{"formula": "HfPdAl2", "sg": "P4/mmm", "xc": "HSE06 hybrid DFT", "Debye temperature from elastic constants [K]": 373.9}
{"formula": "Ta₃Rh", "sg": "Pm-3n", "xc": "GGA-PBEsol", "density of states within about 0.2 eV of the Fermi energy [states/eV per atom]": 0.507}
{"formula": "CsCdBiBr₆", "sg": "P312", "xc": "DFT-LDA", "lowest zone-center optical phonon frequency (negative if imaginary) [cm-1]": 15.39, "orientationally averaged electronic relative permittivity ε_r,∞": 3.745, "long-wavelength refractive index n_∞ averaged over polarisation directions": 1.935, "refractive index difference n_e − n_o": -0.200}
{"formula": "Zn₃HgS₂Se₂", "sg": "C2", "xc": "MACE-MPA-0 (machine-learned potential)", "formation energy from the elements [eV per atom]": -0.61}
{"formula": "CaMgS₂", "sg": "P4/mmm", "xc": "PET-OMat-S (machine-learned potential)", "Debye temperature from elastic constants [K]": 493.6}
{"formula": "YMn₂GeSi", "sg": "I4mm", "xc": "AM05", "volume [Å^3/atom]": 15.6}
{"formula": "FeSi (iron monosilicide)", "sg": "Pm-3m", "xc": "DFT-LDA", "volume [Å^3/atom]": 9.9}
{"formula": "RbBrF₂", "sg": "P6₃/mmc", "case": "shear strain of +0.75% between the [0001] and [1-100] directions", "xc": "DD-RSH-CAM", "calculated smallest valence-to-conduction band gap at the same k-point [eV]": 8.036}
{"formula": "MgWRh₂", "sg": "Cmmm", "xc": "GGA-PBEsol", "density of states within about 0.4 eV of the Fermi energy [states/eV per atom]": 0.595}
{"formula": "Rh2ZnB2", "sg": "I4/mmm", "xc": "DFT-LDA", "volume [Å^3/atom]": 10.5}
{"formula": "Ca₃AlO₄F", "sg": "I4/mcm", "case": "lattice fixed to that of Sr₃AlO₄F", "xc": "r2SCAN+D3(BJ)-ATM", "remark": "without LO-TO splitting", "highest phonon wavenumber at q = 0 (without LO–TO splitting) [cm-1]": 703}
{"formula": "Zr₄Pt₃NiGe₄", "sg": "R3m", "xc": "AM05", "remark": "doubtful: it includes the strain energy of another functional's geometry", "formation energy from the elements [eV per atom]": -0.95}
{"formula": "Ni₇Al", "sg": "I4/mmm", "case": "biaxially strained by -1.5% in the (100) plane", "xc": "GGA-PBEsol", "volume [Å^3/atom]": 10.5}
{"formula": "orthorhombic sodium fluoroborate", "case": "under 1.5 GPa", "xc": "GGA-PBEsol", "lowest zone-center optical phonon frequency (negative if imaginary) [cm-1]": 37.62}
{"formula": "Ag₂InAlSe₄", "sg": "I-4", "xc": "GGA-PBEsol", "remark": "doubtful", "κ_ph ∥ c at 300 K [W/m-K]": 0.940}
{"formula": "Cs₂MgH₄", "sg": "I4/mmm", "case": "biaxially strained by -2.4% in the (100) plane", "xc": "HSE06 hybrid DFT", "calculated band gap [eV]": 4.03}